Simulation summary

Formula  Space group  Case  Functional  Remark  Result
cobalt nickel germanide Co8NiGe  No. 65  (010) face  DFT-r2SCAN  -  surface formation energy 1.77 J/m²
manganese aluminum silicide Mn2Al3Si2  No. 139  -  DFT-r2SCAN  -  volume per atom 12.4 Å3/atom
Ni-Zn compound Ni5Zn  No. 193  (11-20) face  DFT-r2SCAN  -  work function 4.74 eV
actinium sulfide AcS2  No. 2  -  DFT-HSE06  -  calculated E_gap 1.43 eV
Ru-Pd compound Ru3Pd  No. 221  -  DFT-r2SCAN  -  formation energy per atom 0.26 eV atom⁻¹
Ba3MoS6  P1  -  DFT-r2SCAN  -  calculated E_gap 1.35 eV
hafnium titanium oxide HfTi3O5  No. 2  -  r2SCAN+U  -  maximum atomic magnetic moment μ_max 0.83 μ_B; saturation magnetization 0.00 T
lanthanum niobium gallium boride LaNb3Ga2B4  No. 12  -  DFT-r2SCAN  -  formation energy per atom -0.71 eV atom⁻¹
La3CuO5  P21/c  -  DFT-r2SCAN  -  net magnetic moment μ 0.00 μ_B/atom
NbO(SeO3)F  No. 14  -  r2SCAN+rVV10  -  calculated E_gap 3.72 eV
GeIr2O6  No. 13  -  DFT-r2SCAN  the magnetic order is undecided  net magnetic moment μ 0.02 μ_B/atom
chromium manganese iron carbide CrMnFeC  No. 33  (112) face  DFT-r2SCAN  -  surface formation energy 2.24 J/m²
defect chalcopyrite ZnAl2Se4  -  -  DFT-r2SCAN  -  formation energy per atom -0.99 eV atom⁻¹
indium aluminum nitride In4AlN5  No. 82  -  DFT-r2SCAN  -  formation energy per atom -0.37 eV atom⁻¹
Ag-Zn-Sn compound Ag2ZnSn  No. 123  -  r2SCAN+rVV10  -  net magnetic moment μ 0.00 μ_B/atom
double perovskite NiMnSc2O6  -  -  r2SCAN+U  -  maximum atomic magnetic moment μ_max 2.65 μ_B; saturation magnetization 0.59 T; energy gain of the FM state over the most stable alternative spin configuration 1 meV per magnetic atom